DFT results

Q: What does GGA-PBEsol give for ZrBeSi [P6₃/mmc]?
A: The electron–phonon coupling constant times mean square phonon energy is 186 meV² and the logarithmic average phonon frequency ω_log is 29.2 meV.

Task: estimate the r²SCAN result for SrZnAl₃ [I4mm].
Answer: electron–phonon coupling constant times mean square phonon energy 172.4 meV² and r2SCAN logarithmically averaged phonon energy ħω_log 20.7 meV